crystal & case & theory & remark & ¹¹⁵In quadrupole coupling C_Q (eQV_zz/h) [MHz] & EFG asymmetry parameter η \\
\hline
amorphous InGaZnO4 of low density (4.75 g/cm³) & In atom (bonded to 5 O; 3.73 Å from the defect) at interstitial H (charge -1; as H on metal; nearest metals Ga at 1.5 Å, In at 3.0 Å, Ga at 3.2 Å, Ga at 3.4 Å and Ga at 3.5 Å) & r²SCAN & such values missed their lab check, which had only other elements; a learned potential made the glass; usually not the lowest form at this charge & 243 & 0.79 \\